## a C vacancy near the interface of SiO2 on 4H-SiC(1-100), 0.2 Å into the 4H-SiC from interface 1, at a site bonded to 1 O + 3 Si
HISS results
remark: one site in one model; the defect moves or rebonds away from this site; its rebonding leaves an atom further out short of a bond; the same calculation in HSE06 missed its lab check
effective correlation energy U (charge +1): 2.11 eV
effective correlation energy U (charge 0): 2.35 eV

## near-interfacial Cu_i defect in the SiO2-on-Si(001) structure (model #2), 2.7 Å into the Si from interface 1, bonded to 1 O + 6 Si at charge +1, bonded to 1 O + 1 Si at charge -1
HSE06 hybrid DFT results
remark: one site in one model; includes a wider rearrangement of the stack; its depth differs with its charge
effective correlation energy U (charge 0): -0.30 eV

## O interstitial near the amorphous HfO2/amorphous InGaZn4O7 interface, 0.1 Å into a-InGaZn4O7 from interface 2, q = +2: 2 O neighbours, q = -2: 1 Ga + 1 Hf + 1 Zn neighbours
r2SCAN meta-GGA results
remark: one site in one model; not converged with the cell's size; the same calculation in HSE06 missed its lab check
effective correlation energy U (charge -1): -0.78 eV

## an In vacancy near the interface of Al2O3 on In0.5Ga0.5As(110), 2.6 Å into the In0.5Ga0.5As from interface 2, the lower (110) face of In0.5Ga0.5As against Al2O3, at a site bonded to 4 As
HISS results
remark: one site in one model; includes a wider rearrangement of the stack; the carrier is trapped on other atoms nearby; the defect moves or rebonds away from this site; not converged with the cell's size; a charge may be bound only by the small cell; an unsure charge correction; the same calculation in HSE06 missed its lab check
effective correlation energy U (charge -2): -0.53 eV

## N on O's site in amorphous Ga-Zn oxide (Ga:Zn = 2:1), at an O site originally bonded to Ga at 1.80 Å, Ga at 1.84 Å, Zn at 2.13 Å
HSE06 hybrid DFT results
remark: a learned potential made the glass; not checked against measurements, and a related check on crystals missed; a single hole may be bound too weakly; one site in one model; includes a lasting rearrangement of the glass
effective correlation energy U: 0.04 eV

## interstitial H near the interface of SiO2 on relaxed Si0.5Ge0.5(001), 0.3 Å into the Si0.5Ge0.5 from interface 1, bonded to 2 Si at charge +1, bonded to 1 Si at charge -1
r2SCAN meta-GGA results
remark: one site in one model; the same calculation in HSE06 missed its lab check
effective correlation energy U (charge 0): -0.39 eV

## N replacing O near the interface of an amorphous Al2O3 layer on amorphous InGaZnO4, a-InGaZnO4 side, 6.6 Å from interface 2, local coordination 2 Ga + 1 In + 1 Zn
HISS results
remark: one site in one model; includes a wider rearrangement of the stack; not converged with the cell's size; an unsure charge correction; its depth differs with its charge; the same calculation in HSE06 missed its lab check
effective correlation energy U (charge +3): -0.31 eV
effective correlation energy U (charge +2): -0.72 eV
effective correlation energy U (charge +1): 0.24 eV

## N replacing O near the interface of an amorphous Al2O3 layer on amorphous InGaZn4O7, a-InGaZn4O7 side, 6.4 Å from interface 1, local coordination 1 Ga + 1 In + 2 Zn
r2SCAN meta-GGA results
remark: one site in one model; a nearby site is lower; a lower state of another sort isn't counted; includes a wider rearrangement of the stack; not converged with the cell's size; the same calculation in HSE06 missed its lab check
effective correlation energy U (charge +4): -0.58 eV

## Si-site vacancy close to the interface of a Hf0.5Zr0.5O2/SiO2 bilayer on Si(001), in Si, 1.7 Å from interface 1 (upper Si(001) face in contact with SiO2), site coordinated by 4 Si
HSE06 hybrid DFT results
remark: one site in one model; a nearby site is lower; a lower state of another sort isn't counted; includes a wider rearrangement of the stack; not converged with the cell's size; this method missed its lab check
effective correlation energy U (charge -1): -0.19 eV

## H interstitial near the o-HfO2(100)/a-Al2O3 interface, 6.3 Å inside o-HfO2 from interface #2, 1 O neighbours at charge +1, 2 Hf neighbours at charge -1
HSE06 hybrid DFT results
remark: one site in one model; the H stays a proton, with its electrons on the stack's own atoms; its depth differs with its charge; this method missed its lab check
effective correlation energy U (charge 0): -3.33 eV

## Si on Hf's site near the interface of monoclinic HfO2(001) on amorphous SiO2, 3.9 Å into the monoclinic HfO2 from interface 1, at a site bonded to 7 O
r2SCAN meta-GGA results
remark: one site in one model; includes a wider rearrangement of the stack; the same calculation in HSE06 missed its lab check
effective correlation energy U (charge 0): 3.38 eV

## Si-site vacancy close to the interface of a HfO2/SiO2 bilayer on Si(110), 2.7 Å into the Si from interface 4, the lower (110) face of Si against SiO2, at a site bonded to 4 Si
TASK results
remark: one site in one model; a nearby site is lower; a lower state of another sort isn't counted; the same calculation in HSE06 missed its lab check
effective correlation energy U (charge -1): 0.51 eV